First-principles data

rVV10 predicts that C₆H₃I₃ (space group No. 15) has a reciprocal of the direction-averaged inverse hole effective mass of 1.148 m₀.

BEEF-vdW predicts that Co₃Ni₅Al₄ (space group No. 156) has a D(E) averaged from about 0.4 eV below to about 0.4 eV above EF of 0.892 states/eV per atom, a spin polarization around the Fermi energy of -40.02 % and a largest local magnetic moment (spin contribution) of 1.572 μB.

rMS-RPBEl predicts that K₂SI₃Br₃ (space group No. 42) (+2.4% (001) biaxial strain, out-of-plane dimension fixed) (remark: doubtful) has a reciprocal of the direction-averaged inverse hole effective mass of 0.955 m₀.

LDA gives Ru₃Ge (space group No. 194) a D(E) averaged from about 0.2 eV below to about 0.2 eV above EF of 1.446 states/eV per atom.